Calculated properties

We ran HSE06 hybrid DFT on tetragonal Ti₂PdPtGe₂ (P4̄m2) and found that its alloy formation enthalpy from the F4̄3m parent compounds TiPtGe and TiPdGe is 1.651 meV/atom.